PBEsol gives a neutral Te-on-In antisite defect in a sheet of InSb₂Te₄ (28-atom cell, chemical potentials of the pure elements) (remark: doubtful) a formation energy of 1.0 eV.

rSCAN predicts that a neutral Li interstitial in SrPb2O2Cl2 (space group C2/m) (28-atom cell, from the pure elements) (remark: doubtful: it includes the strain energy of another functional's geometry) has a formation energy of -0.2 eV.

PET-OMat-S (machine-learned potential) predicts that a neutral Ga vacancy in Sc2NiGa (space group P4/mmm) (32-atom cell, from the pure elements) has a formation energy of 1.7 eV.

r²SCAN gives a neutral W-on-Au antisite in WPt6Au (space group P4/mmm) (32-atom cell, from the pure elements) a formation energy of -0.2 eV.

HSE06 predicts that neutral H in an interstitial position in hexagonal Sc₆MnAs₂ (space group P6̄2m) (27-atom cell, chemical potentials of the pure elements) (remark: doubtful: it includes the strain energy of another functional's geometry) has a formation energy of -0.6 eV.

r2SCAN+rVV10 gives a neutral Ni-on-Ga antisite in Sc4NiCu2Ga (space group R-3m) (32-atom cell, from the pure elements) a formation energy of 0.5 eV.

r²SCAN predicts that a neutral Y-on-Ag antisite in Y2Pd5Ag (space group I4/mmm) (32-atom cell, from the pure elements) has a formation energy of 1.2 eV.

r²SCAN predicts that a neutral La vacancy (17-fold site) in orthorhombic La₂RhPtZn₄ (space group Amm2) (32-atom cell, chemical potentials of the pure elements) has a formation energy of 3.6 eV.

r²SCAN gives a neutral Pb vacancy (site 1 of 8) in monoclinic ordered PbS₀.₆₂₅Se₀.₃₇₅ (space group Pm) (32-atom cell, chemical potentials of the pure elements) a formation energy of 2.5 eV.

BEEF-vdW gives a neutral Rh self-interstitial in rhombohedral Na₂LiRhCl₆ (space group R3) (30-atom cell, chemical potentials of the pure elements) (remark: doubtful: it includes the strain energy of another functional's geometry) a formation energy of 2.4 eV.

HSE06+D3(BJ) gives neutral F in an interstitial position in orthorhombic NbW₂ReSe₈ (space group Imm2) (24-atom cell, chemical potentials of the pure elements) (remark: doubtful: it includes the strain energy of another functional's geometry) a formation energy of 0.3 eV.

PBEsol predicts that a neutral Fe vacancy (site 4 of 5) in orthorhombic Fe₈Pt₃Ni (space group Pmmm) (48-atom cell, chemical potentials of the pure elements) has a formation energy of 1.7 eV.

r²SCAN predicts that a neutral La-on-In antisite defect in cubic LaInF₆ (space group Fm3̄m) (32-atom cell, chemical potentials of the pure elements) has a formation energy of -4.7 eV.

LDA gives a neutral Sn-on-S antisite defect (site 3 of 3) in monoclinic Sn₄S₃Se₄Te (space group Pm) (24-atom cell, chemical potentials of the pure elements) a formation energy of 1.4 eV.

PET-OMat-S (machine-learned potential) gives a neutral C vacancy (next to 4 Si) in orthorhombic SiC (space group Amm2) (48-atom cell, C-rich growth conditions) a formation energy of 1.9 eV.

PBEsol gives a neutral P vacancy in trigonal SrInP (space group P3m1) (27-atom cell, chemical potentials of the pure elements) (remark: doubtful) a formation energy of 2.3 eV.

MACE-MPA-0 (machine-learned potential) predicts that a neutral O self-interstitial in tetragonal Ba₂TiNbO₆ (space group P4/mmm) (30-atom cell, chemical potentials of the pure elements) has a formation energy of -0.6 eV.

vdW-DF3-opt2 gives a neutral Al-on-La antisite in LaTiAlGe2 (space group I-4m2) (25-atom cell, from the pure elements) (remark: doubtful: it includes the strain energy of another functional's geometry) a formation energy of 3.5 eV.

HSE06 predicts that a neutral Ba self-interstitial in tetragonal BaAu₂GeSn (space group P4/nmm) (30-atom cell, chemical potentials of the pure elements) (remark: doubtful: it includes the strain energy of another functional's geometry) has a formation energy of 2.3 eV.

rSCAN predicts that a neutral B vacancy in La4B2N5 (space group C2/m) (33-atom cell, from the pure elements) (remark: doubtful: it includes the strain energy of another functional's geometry) has a formation energy of 3.3 eV.

HSE06 predicts that a neutral vanadium vacancy in trigonal V₂Mo₇ (space group P3̄m1) (36-atom cell, Mo-rich growth conditions) (remark: doubtful: it includes the strain energy of another functional's geometry) has a formation energy of 4.1 eV.

r²SCAN gives a neutral vanadium vacancy (15-fold site) in orthorhombic V₃C (space group Pmmn) (32-atom cell, C-rich growth conditions) a formation energy of 3.1 eV.

LDA predicts that a neutral Al vacancy (next to 4 Al, 2 Cu, 6 Ni and 2 Ti) in orthorhombic TiNi₂CuAl₂ (space group Amm2) (24-atom cell, chemical potentials of the pure elements) (remark: doubtful: it includes the strain energy of another functional's geometry) has a formation energy of 2.2 eV.

r²SCAN predicts that a neutral Hg vacancy in tetragonal AgCuHgSnTe₄ (space group I4̄) (32-atom cell, chemical potentials of the pure elements) (remark: doubtful) has a formation energy of 1.0 eV.

PET-OMat-S (machine-learned potential) predicts that a neutral Zn-on-Cu antisite (site 2 of 3) in Cu5Zn6 (space group Immm) (33-atom cell, Cu-rich) has a formation energy of 0.3 eV.

r²SCAN predicts that a neutral Zn vacancy (next to 4 Te) in monoclinic Hg₂Zn₂STe₃ (space group Cm) (32-atom cell, chemical potentials of the pure elements) (remark: doubtful) has a formation energy of 2.3 eV.

PBEsol gives a neutral Au vacancy (next to 6 Au, 3 In and 5 Sc) in Sc2Au3In (space group P-3m1) (36-atom cell, from the pure elements) a formation energy of 1.5 eV.

SevenNet-l3i5 (machine-learned potential) predicts that a neutral Hf-on-Zr antisite defect in monoclinic HfZr₂TiO₈ (space group C2/m) (36-atom cell, chemical potentials of the pure elements) has a formation energy of -0.7 eV.

HSE06 gives a neutral Ru vacancy (next to 2 Al, 3 Ni, 3 Ru and 6 Ti) in Ti2Ru2NiAl (space group P3m1) (36-atom cell, from the pure elements) (remark: doubtful: it includes the strain energy of another functional's geometry) a formation energy of 2.3 eV.

PBEsol predicts that a neutral O interstitial in Al (space group Fm-3m) (27-atom cell, from the pure elements) (remark: doubtful) has a formation energy of -3.6 eV.

PET-OMat-S (machine-learned potential) gives a neutral Au-on-Si antisite in Au5SiSb (space group P4/mmm) (28-atom cell, from the pure elements) a formation energy of 0.3 eV.

r2SCAN+SOC predicts that a neutral Mo vacancy in hexagonal NbMoCN (space group P6̄m2) (32-atom cell, chemical potentials of the pure elements) (remark: doubtful: it includes the strain energy of another functional's geometry) has a formation energy of 3.8 eV.